Computed values

methylated amorphous SiO2 with 2.8 Si-CH3/nm² and 1.4 OH/nm² (model of SiOCH), reaction [C2H3O2]* + MoO2Cl2 → Cl* + [C2H3O2]MoO2Cl at a full inhibitor layer of acetic acid (bound by AcOH + OH* → C2H3O2* + H2O; 0.7 per nm²), A = 1.45 nm², P = 10 Pa by transition-state theory on optB88-vdW//r2SCAN+rVV10 (remark: not checked against measurements; an unconfirmed saddle; one patch of a glass that a learned potential made; the slab may have a lower form; with estimated vibrations) -> log10(k/s⁻¹) from the adsorbed state at 400 °C 2.9
a-Si3N4 slab terminated by NH2 (4.3 nm⁻²) and NH (4.3 nm⁻²), reaction N-H* + Hf(MeCp)2Me2 → N-Hf(MeCp)Me2* + MeCpH (Hf(MeCp)2Me2 = dimethylbis(methylcyclopentadienyl)hafnium), A = 2.33 nm², P = 10 Pa by transition-state theory on rev-vdW-DF2//r2SCAN+rVV10 (remark: this method missed its lab check on sticking probabilities; its edge-sharing tetrahedra may be unusually reactive; one patch of a glass that a learned potential made; the slab has a lower form; with estimated vibrations) -> log10(k/s⁻¹) from the adsorbed state at 250 °C -6.4